First-principles data

- La2O3Y in P-3m1, #164, -2.4% biaxial strain in the (0001) plane: MACE-MPA-0 (machine-learned potential) min. optical phonon freq. at Γ (imag. as negative) 97.07 cm-1
- BiSbTe5 in Cm, #8: DD-r²SCANH calculated band gap Eg 0.7 eV
- CaPd2As2P2 in Immm: HSE06 calculated band gap Eg 0.0 eV
- AlCaGaLa in F-43m, #216: r2SCAN ρ(300 K) 44 micro-ohm cm
- CrV5 in P4/mmm, #123: HSE06 min. optical phonon freq. at Γ (imag. as negative) -114.4 cm-1
- ordered W0.25Mo0.75 in Immm, #71: HSE03 (remark: without LO-TO splitting) ω_max(Γ) 278 cm-1
- Fe3Ge in Pm-3m, +1.6% biaxial strain in the (001) plane, other dimensions held: PBEsol+DMFT calculated band gap Eg 0.0 eV
- LaZr3 in P4/mmm: r2SCAN (remark: without LO-TO splitting) ω_max(Γ) 186 cm-1
- γ-BrCu: HSE06 cell length a 5.743 Å, mass per unit volume 5.031 g/cm³, average nearest-neighbour interatomic distance 2.487 Å, shortest bond length from Br to its first coordination sphere 2.487 Å, longest Br–neighbour distance in the first coordination sphere 2.487 Å [observed: a = 5.68 Å (cubic), density = 5 g/cm³]
- In6NP2As3 in P3m1, -2% biaxial strain in the (0001) plane: PBEsol V/N 24 Å³ per atom
- Ag3GaO8P2 in C2/m, #12, on the lattice of Na3GaP2O8: PBEsol calculated band gap Eg 1.4 eV
- TaTiAu8 in Cmmm: HISS V/N 17 Å³ per atom